Simulation summary

WC run on tetragonal HfZrZn₂Ga₄ in I4/mmm (remark: doubtful: it includes the strain energy of another functional's geometry) finished: E_mix (ref. ZrZnGa₂ and HfZnGa₂, both P4/mmm) = 0.210 meV atom⁻¹